Computed values

## Si: silicon with 2 Si added, in charge state +2, structure 2aec1e
PBEsol results
energy from the start: -0.66 eV

## HfO2: polar orthorhombic HfO2 with 1 O and 2 Ti added, and 2 Hf removed, in charge state −2, structure a0e79b
PBEsol results
energy from the start: -0.23 eV